FeB-type HfSi in Pnma, (100) surface, 10.3 Å film; SevenNet-l3i5 (machine-learned potential); surface energy 2.24 J/m2
zirconium monogermanide (ZrGe) in Pnma, No. 62, (010) slab, 7.9 Å thick; LDA; surface energy 1.85 J/m2
Cs2TiBrICl4(100) surface in I4mm, No. 107, 11.1 Å thick; LDA; surface energy 0.16 J/m2
In2NP(11-20) surface in P3m1, No. 156, 3.9 Å thick; r2SCAN; surface energy 0.47 J/m2
PbSb2O6 in P-31m, (11-20) surface, 10.8 Å film; PBE; surface energy 0.88 J/m2
MnCoAs (manganese cobalt arsenide) in Pmm2, No. 25, (100) slab, 12.4 Å thick; PBEsol; surface energy 1.59 J/m2
RePtS2Te2(110) surface in Imm2, No. 44, 15.3 Å thick; PBE (remark: doubtful: it includes the strain energy of another functional's geometry); surface energy 0.42 J/m2
KFe2S3 (potassium iron sulfide) in Cmcm, No. 63, (110) slab, 6.7 Å thick; LDA (remark: doubtful: it includes the strain energy of another functional's geometry); surface energy 0.27 J/m2
MgHgZnS3 (magnesium mercury zinc sulfide) in P3m1, No. 156, (11-20) slab, 7.9 Å thick; PET-MAD-S 1.6 (machine-learned potential); surface energy 0.42 J/m2
ordered InP0.8As0.2(100) surface in I-4m2, No. 119, 6.4 Å thick; revPBE+D3(BJ) (remark: doubtful: it includes the strain energy of another functional's geometry); surface energy 0.88 J/m2
Pt-Ni compound PtNi6 in C2/m, No. 12, (100) slab, 14.9 Å thick; PET-OMat-S (machine-learned potential); surface energy 2.38 J/m2
MgZnO2 in I41/amd, (101) surface, 7.7 Å film; PBE; surface energy 1.15 J/m2
monoclinic copper germanium sulphide(010) surface, 16.7 Å thick; PET-OMAD-S (machine-learned potential); surface energy 0.43 J/m2
titanium(IV) oxide (TiO2) in P6_222, No. 180, (11-20) slab, 6.7 Å thick; PBEsol; surface energy 0.55 J/m2; vs expt.: TiO2 (rutile, P42/mnm): mean surface energy 2.2 J/m² (anhydrous surface)
Th in Fm-3m, (110) surface, 5.3 Å film; PBEsol; surface energy 1.44 J/m2
Lu2Si3N4O3 in P-421m, (100) surface, 7.6 Å film; r2SCAN; surface energy 2.73 J/m2
carborundum (SiC) in P6_3/mmc, No. 194, (10-10) slab, 12.4 Å thick; PBEsol (remark: doubtful: it includes the strain energy of another functional's geometry); surface energy 3.28 J/m2; vs expt.: SiC (hexagonal, P63mc): mean surface energy 3 J/m²
NiAs-type chromium monoantimonide(11-20) surface, 3.9 Å thick; MACE-MPA-0 (machine-learned potential); surface energy 0.78 J/m2
TiNbSi4 (titanium niobium silicide) in Amm2, No. 38, (010) slab, 3.5 Å thick; RPBE (remark: doubtful: it includes the strain energy of another functional's geometry); surface energy 1.83 J/m2
ordered Zr0.5Ti0.5Si(100) surface in Pmn2_1, No. 31, 7.4 Å thick; PET-OMat-S (machine-learned potential); surface energy 1.81 J/m2
ordered CuGa0.5Al0.5O2(010) surface in C2/m, No. 12, 7.4 Å thick; PBE; surface energy 1.06 J/m2
Bi2O2Se in I4/mmm, (101) surface, 11.1 Å film; PET-MAD-S 1.6+D3(BJ) (machine-learned potential); surface energy 0.69 J/m2
H4FeO2Cl2(110) surface in C2/m, No. 12, 17.3 Å thick; PBE; surface energy 0.09 J/m2
ThCu2Ge2 (thorium copper germanide) in I4/mmm, No. 139, (100) slab, 6.2 Å thick; PBEsol; surface energy 1.66 J/m2
Li-Sc-Ag compound Li2ScAg2 in C2/m, No. 12, (110) slab, 3.5 Å thick; PBEsol; surface energy 1.04 J/m2
WMo in Imma, (001) surface, 18.0 Å film; PET-OMat-S (machine-learned potential); surface energy 2.99 J/m2
rock-salt cadmium monosulfide(110) surface in Fm-3m, No. 225, 9.5 Å thick; WC (remark: doubtful: it includes the strain energy of another functional's geometry); surface energy 0.74 J/m2
bismuth oxytelluride (Bi2O2Te) in I4/mmm, No. 139, (101) slab, 7.6 Å thick; PBEsol; surface energy 0.50 J/m2
tungsten digermanide (WGe2) in I4/mmm, No. 139, (001) slab, 12.3 Å thick; PW91 (remark: doubtful: it includes the strain energy of another functional's geometry); surface energy 1.38 J/m2
monteponite (cadmium monoxide), (001) slab, 9.4 Å thick; optB86b-vdW (remark: doubtful: it includes the strain energy of another functional's geometry); surface energy 0.82 J/m2; vs expt.: CdO (Fm-3m): mean surface energy 0.5 J/m² (rough surface enthalpy from heat of dissolution of powder, heat of solution calorimetry)
rock-salt lead monotelluride(110) surface, 9.1 Å thick; PBE (remark: doubtful: it includes the strain energy of another functional's geometry); surface energy 0.21 J/m2
GeMg2Se3(11-20) surface in P-3m1, No. 164, 5.9 Å thick; PET-OMAD-S (machine-learned potential); surface energy 0.80 J/m2